Q: What does ωB97M-V/SMD//B3LYP-D4 with no outer waters give for [CuF3(H2O)]- (solvent: water) (square planar, doublet)?
A: The lowest Cu–F Wiberg bond index is 0.23, the largest WBI among the Cu–F bonds is 0.24 and the WBI(Cu–OH₂) is 0.15.